When Nb5Mo3 [P4/mmm] (at 6 GPa) is calculated with HSE06, the calculated band gap E_g is 0.00 eV.
We ran OFR2 on rhombohedral HfInS2 [#166] and found that its calculated band gap E_g is 0.00 eV.
When InAlTe3 [P21/m] (+1.2% shear strain between [010] and [001]) is calculated with HSE06+D3, the calculated band gap E_g is 1.13 eV.
We ran HSE06 on tetragonal ScPtPd2 [#123] and found that its Debye characteristic temperature from elastic data is 328.6 K.